DFT results

short-circuited W(110)/Hf0.5Zr0.5O2(001)/W(110) capacitor with a polar Pca2_1 film, 8 cation planes thick, ordered alloy, bcc W strained to fit the film, abrupt single-domain model, polarization counted from cubic fluorite, with Al in place of all the outermost cations and 1/2 O removed for each outermost cation at its top interface, at the top electrode by PBEsol on r2SCAN+rVV10 geometries (remark: the same calculation in r2SCAN+rVV10 missed its lab check; includes any change in the interface's bonding) => n-type SBH difference between polarization states (away from minus toward the electrode) 0.75 eV